First-principles data

Experiment gives PbNbS3 (tetragonal) a band gap of 0 eV (a metal, no gap). At the HISS level, PbNbS3 in Pm-3m shows a computed band gap of 0.00 eV.

According to PBEsol+D3, C16H22N2O4S in P1 (at a pressure of 4 GPa) has a hole effective mass m_h* harmonically averaged over directions of 0.814 m0.

At the MS1 level, Ti3Ni2Ga3 in P-62m (on the lattice of Ti3Ru2Ga3) shows a D(E) averaged from about 0.2 eV below to about 0.2 eV above E_F of 0.817 states/eV per atom.

According to MACE-MPA-0 (machine-learned potential), MnNaCsH6 in F-43m has a lowest zone-center optical phonon frequency (negative if imaginary) of -347.0 1/cm.

According to r2SCAN+D3(BJ), C24H20Si in P-421c (+1% biaxial strain in the (110) plane) (remark: doubtful: the cell isn't fully relaxed) has an effective mass of electrons of 1.93 m0.

Experimentally, Ne (solid, Fm-3m) has an electron mass of 0.5 m_e (from Wannier series of CH3I impurity, impurity exciton spectra). At the LDA+SOC level, neon in Fm-3m shows an effective mass of electrons of 0.77 m0.

According to DFT-r2SCAN, CrTiAs in P-62m has an E_f of -0.57 eV atom⁻¹.

At the MS0 level, AlCo2Mo in Fm-3m (↑↓↑↓ spin order) (remark: doubtful) shows a D(E) averaged from about 0.4 eV below to about 0.4 eV above E_F of 0.499 states/eV per atom.

According to SevenNet-0+D3(BJ) (machine-learned potential), AlSeF in C2/m has an E_f of -1.82 eV atom⁻¹.

According to mBEEF, Ti2TaV3C4 in P-3m1 (at 16 GPa) has a D(E) averaged from about 0.2 eV below to about 0.2 eV above E_F of 0.429 states/eV per atom, a spin polarisation in the vicinity of the Fermi level of 15.58 % and a largest local magnetic moment (spin contribution) of 0.996 Bohr magnetons.

According to DFT-PBEsol, MoTi4GeSi2 in Imm2 ((001) biaxial strain, ε = -2.4%) has a volume per atom of 14.4 Å³/atom.

According to GW (G0W0 from HSE06), Bi6O8Se in R-3 has an onset of the high-absorption region (α ≥ 10/μm) of 3.627 eV, a power reflection coefficient at 589 nm of 19.20 %, an optical constant n at 589 nm of 2.560, an extinction coefficient κ (λ = 589 nm) of 0.000, an optical constant n at 193 nm of 2.106 and an extinction coefficient κ (λ = 193 nm) of 1.569.

According to SevenNet-l3i5 (machine-learned potential), PbGe2Cl6 in C2/m (remark: doubtful: it relaxed to a cell whose proportions differ from the given one's by over 8%) has a volume per atom of 39.9 Å³/atom.

According to DFT-PBEsol, HfRb4O4 in I-42m has an E_f of -1.99 eV atom⁻¹.

According to PBEsol0, CdLiSeH in R-3m has a computed band gap of 3.43 eV.

According to EAM (force field), Cu2PtFe in I-4m2 (remark: without LO-TO splitting) has a maximum zone-center phonon frequency (no LO-TO splitting) of 271 1/cm.